HfTiAs2 [R3m] | r²SCAN | states at the Fermi level: 0.21 per eV per atom
Y6PtSe5 [C2/m] | r²SCAN | states at the Fermi level: 0.26 per eV per atom